| Formula | Case | Method | Remark | Added area-specific resistance vs. the undoped boundary [fΩ m²] | RA product [fΩ m²] | Average reflection probability R [%] | Ballistic Landauer conductance per unit area [×10¹⁵ S/m²] |
|---|---|---|---|---|---|---|---|
| Ti at the Σ3 (112)[11̄0] twin (coherent, symmetric tilt) in bcc W | substituting for W, 8.13 solute atoms per nm² | LAK + Landauer transport | the same calculation in r2SCAN missed its lab check on pure metals' clean boundaries; the solute hardly binds there; the solute's site lies off the boundary plane; the solute changed the boundary's structure; the functionals differ widely on the added resistance; may not be converged | 0.37 | 1.47 | 51.9 | 0.3523 |